Calculated properties

formula	symmetry	case	method	remark	result
gas-phase ion-pair formation e⁻ + AcOMe → CH3CO⁺ + OCH3⁻ + e⁻	-	parent molecule: methyl acetate	CCSD(T)//ωB97X-D3(BJ)	not checked against measurements	thermochemical onset at 0 K 9.66 eV
methyl-terminated OSG (SiCOH) with Me/Si = 1.0 (Si<sub>22</sub>C<sub>22</sub>O<sub>33</sub>H<sub>66</sub> cell)	-	reaction Si-CH3 + H2 → Si-H + CH4 of one molecule with one Si-CH3 bond, at one 1.85 Å bond picked as typical, with the attacked Si bonded to 3 O and 1 C, and the leaving C to 3 H and 1 Si at angles of 110°, 111° and 112° to the bond	r2SCAN+rVV10	barely checked against measurements; the glass is a bond-switching model; other bonds change too; probably about 0.2 eV too low, to judge by coupled cluster on molecules	energy of the activated complex relative to the free gas and the bare glass 3.03 eV; energy barrier relative to the most stable pre-reaction complex at the bond 3.01 eV
B in place of Si at the CoSi(001) (B20) / TiN(111) (Ti-terminated) coincidence interface	-	one solute atom per 1.15 nm², matched at 6:15 surface cells, rotated by 0°, TiN strained by 1.5% and -2.4%	r²SCAN	this method missed its lab check; an idealized interface, with no sites tried inside the TiN; the host has moments that may be an artifact; the interface was relaxed in a higher electronic state; the conductor would break within itself first	Rice-Wang ΔW<sub>sep</sub> per solute, solute retained on the cleaved CoSi surface (< 0 embrittling) 0.95 eV; shift in the work of separation per unit interface area due to segregation, for cleavage leaving the solute on CoSi 0.13 J/m2
CH<sub>2</sub>CHCH<sub>2</sub> on the Co/Si-terminated CoSi(100) surface at an initial Si adatom coverage of 12.8 nm⁻²	-	1.17 nm² cell	rev-vdW-DF2	the surface itself rearranges	shortest C–Si bond length between adsorbate and surface 1.91 Å; C–H bond distance in the adsorbate 1.10 Å; longest C–C bond in the adsorbed species 1.56 Å
amorphous SiO2 with 4.1 Si-CH3 per nm²	-	band of the Si-C stretch of CH3 bonded to Si (mixed with the motion of the slab's own bonds; 4 modes per cell), 1.5 nm² cell	r2SCAN+rVV10	one small patch, and a learned potential made the glass	avg. bond length (stretching bonds) 1.841 Å; interatomic force constant along the bond axis, from the Cartesian Hessian 16.5 eV/Å²
TiN(001)/m-ZrO<sub>2</sub>(010)/TiN(001) stack with 5.5 extra O atoms per nm²	-	added O atom (bonded to 5 Ti at 2.05 to 2.24 Å; 2.4 Å into the electrode from the electrode's outer plane) at interstitial O (2.4 Å into the electrode from the electrode's outer plane) in a stack	LAK ΔSCF on r2SCAN geometries	atoms' shifts narrowly missed their lab check; one small model of the interface; includes a wider rearrangement of the stack; atoms move off their sites	O 1s CEBE (zero at E<sub>F</sub>, scale calibrated to one measured line) 530.72 eV
gas-phase reaction TeHI → TeH + I	-	-	ωB97M-V//PBE0-D3(BJ)	spin-orbit coupling is treated only roughly	enthalpy of bond dissociation at 298 K 142.4 kJ/mol; Gibbs energy change on reaction at 298 K and 1 bar 112 kJ/mol; Gibbs energy change on reaction at 500 K and 1 bar 91 kJ/mol; Gibbs energy change on reaction at 700 K and 1 bar 71 kJ/mol
amorphous InGaZnO4 (cooled at 270 K/ps)	-	Ga atom (bonded to 5 O; 2.58 Å from the defect) at interstitial H (charge -1; as a hydroxyl; nearest metals Ga at 2.2 Å, Ga at 2.3 Å, Ga at 2.6 Å, Zn at 2.7 Å and Ga at 2.8 Å)	r²SCAN	not checked against measurements; a learned potential made the glass; metals trap two of the electrons, and in HSE06 such forms are almost never as stable as charge +1; includes a lasting rearrangement of the glass; without the cell's charged background, about 0.2 eV higher per unit of positive charge; with the core hole its sign may differ	Ga 1s binding energy shift in the initial-state approximation, relative to the Ga mean in the pristine film 0.34 eV; initial-state Ga 1s core-level binding energy shift relative to the same atom in the defect-free structure 0.17 eV
bare (111) face of copper	-	tetrakis(dimethylamido)hafnium adsorbed on a full inhibitor layer of butyl(dimethylamino)dimethylsilane (bound by SiMe2(nBu)(NMe2) → SiC8H20N* + ½ H2; 1.3 per nm²), less one molecule per cell,, 1.48 nm² cell	optB88-vdW//r2SCAN+rVV10	not checked against measurements	energy of molecular adsorption, with negative values meaning bound -1.39 eV
gaseous Rh(allyl)2⁻	-	singlet, anion of: bis(allyl)rhodium	ωB97X-D3(BJ)	-	zero-point energy correction 3.788 eV
the gas-phase oxidative addition Rh(CH2CHCH2)(CO) + CH3CH2I → Rh(CH2CHCH2)(C2H5)I(CO)	-	-	transition-state theory with Eckart tunneling on ωB97M-V//ωB97X-D3(BJ)	this method missed its lab check on rates; overstated, as the saddle lies below the reactants; may be far slower at low pressure; backside and radical paths weren't searched	common logarithm of the high-pressure limiting rate coefficient in cm³ molecule⁻¹ s⁻¹ at 100 °C -12.2; common logarithm of the high-pressure limiting rate coefficient in cm³ molecule⁻¹ s⁻¹ at 200 °C -12.9; common logarithm of the high-pressure limiting rate coefficient in cm³ molecule⁻¹ s⁻¹ at 300 °C -13.4; common logarithm of the high-pressure limiting rate coefficient in cm³ molecule⁻¹ s⁻¹ at 400 °C -13.7
gaseous tBuSH⁻	-	doublet, in loosely held pieces, anion of: tert-butanethiol	ωB97X-D3(BJ)	the ion is at best metastable	zero-point energy correction 3.396 eV
the reaction N2* → 2 N* on Si-terminated tetragonal WSi2(112)	-	-	r2SCAN+rVV10//rev-vdW-DF2	not checked against measurements	ΔE of reaction with adsorbates at infinite separation -1.94 eV
Pca2₁ HfO<sub>2</sub> with 12.5% Yb on cation sites, compensated by vacancies on 3.12% of O sites	-	stress-free, one quasi-random Hf28Yb4O62 cell	r²SCAN	not checked against measurements	average ion-clamped dielectric constant ε<sub>∞</sub> 4.57
decomposition of surface-bound CH<sub>3</sub>F to surface-bound CH<sub>3</sub> and fluorine adatom on Ru(0001)	-	-	harmonic transition-state theory on optB88-vdW//rev-vdW-DF2	the same calculation in rev-vdW-DF2 missed its lab check on barriers	log10(k<sub>1</sub>/s⁻¹), forward step, T = 200 °C -2.4; log10(k<sub>1</sub>/s⁻¹), forward step, T = 300 °C 0.1; log10(k<sub>1</sub>/s⁻¹), forward step, T = 400 °C 1.8; base-10 logarithm of the per-site reverse rate constant in s⁻¹ at 300 °C and unit coverages -9.4; log10 of the reactive uptake coefficient per gas-surface collision at T = 300 °C -11.9
gas-phase abstraction reaction of SiH<sub>2</sub>(CH<sub>3</sub>)<sub>2</sub> with OH to give SiH<sub>2</sub>(CH<sub>2</sub>)(CH<sub>3</sub>) and H<sub>2</sub>O	-	-	CCSD(T)//ωB97X-D3(BJ)	the same calculation in ωB97M-V missed its lab check on activation energies	enthalpy of activation at 298 K (doublet pathway, from separated reactants) 8.7 kJ/mol
amorphous In-Ga mixed oxide with a molar In-to-Ga ratio of 2:1	-	nearest metal to an H on metal at interstitial H (charge -1)	HSE06 ΔSCF on r2SCAN geometries	not checked against measurements; a learned potential made the glass; some sites include a lasting rearrangement of the glass; most sites probably have a lower form	1σ spread of the In 3d core-level binding-energy shift over 6 sites where that atom is In 0.42 eV
gas-phase DEA reaction HfH<sub>2</sub>Cl + e⁻ → HfHCl⁻ + H	-	-	ωB97M-V//ωB97X-D3(BJ)	not checked against measurements	thermochemical onset at 0 K 2.15 eV
AbBcA BaCcB → AbBcA CbAaC sliding pathway of bilayer α-In<sub>2</sub>Se<sub>3</sub> with its four-coordinate sides on the outside	-	at +4% biaxial strain, sites lettered from the bottom, anions in capitals	optB86b-vdW	the same calculation in r2SCAN+rVV10 missed its lab check; rough, as the gap is nearly or fully closed; sensitive to the choice of valence shells	shear soliton width (Frenkel-Kontorova model) 2.62 nm
amorphous In-Ga-Zn oxide (In:Ga:Zn = 2:1:2)	-	In atom (bonded to 6 O; 3.74 Å from the defect) at an O vacancy (charge 0; the missing O was bonded to 2 In and 2 Zn; nearest metals In at 2.0 Å, In at 2.2 Å, Zn at 2.6 Å, Zn at 3.1 Å and In at 3.7 Å)	LAK on r2SCAN geometries	such values missed their lab check, which had only other elements; a learned potential made the glass; it may ionize in a larger cell; the sign means little, as η is near 1	¹¹⁵In quadrupolar coupling constant C_Q -331 MHz
Si dangling bond (backed by one Ge, one O and one Si) with added O near the interface of HfO2/SiO2 on Si0.75Ge0.25(001) strained to Si	-	0.6 Å into the Si0.75Ge0.25 from interface 1, the upper (001) face of Si0.75Ge0.25 against SiO2	HISS	one site in one model; the site was built around H, so may be tight; a lower structure may be missing; the passivant also bonds to other atoms; not checked against measurements	binding energy of O relative to a free O atom (positive if bound), charge state -1 before and after binding 6.86 eV; binding energy with respect to free atomic oxygen for a mid-gap Fermi level in Si<sub>0.75</sub>Ge<sub>0.25</sub> (positive means favourable) 6.00 eV; oxygen binding energy referenced to the isolated atom in the n-type limit (Fermi energy at the CBM of Si<sub>0.75</sub>Ge<sub>0.25</sub>, positive if favorable) 6.59 eV
ordered Hf<sub>0.5</sub>Zr<sub>0.5</sub>O<sub>2</sub>	Pc	Mg atom occupying a Hf lattice site, polar orthorhombic phase, Hf and Zr in alternate (001) planes, charge -1, spin 1/2, about C1 symmetry, nucleus: O with 2 Zr at 2.05 to 2.14 Å and 1 Hf at 2.14 Å, 2.79 Å from the atom with the most spin	HSE	-	smallest-magnitude principal value of the ¹⁷O hyperfine tensor -1.17 MHz; ¹⁷O A-tensor eigenvalue of intermediate magnitude -1.27 MHz; ¹⁷O A-tensor eigenvalue of largest magnitude -13.3 MHz; core-polarisation term of the isotropic ¹⁷O HFCC 3.14 MHz
rutile titania	-	Al atom occupying a Ti lattice site, charge 0, spin 1/2, about C1 symmetry, nucleus: O with 3 Ti at 1.90 to 2.02 Å, 2.77 Å from the atom with the most spin, mean of 2 alike	r2SCAN on HSE06 geometries	in a test radical the isotropic part was over 25% off the all-electron value	isotropic part of the ¹⁷O hyperfine tensor -6.09 MHz; b(¹⁷O) in A∥ = a + 2b -5.14 MHz
F-doped Σ11 (332)[1-10] symmetric tilt grain boundary in bcc Mo	-	most stable site, one solute atom per 0.93 nm²	r²SCAN	-	minimum F-Mo distance from the solute 2.15 Å; F solute charge from Bader analysis -0.81 e; Voronoi cell volume of the F solute 12.3 Å3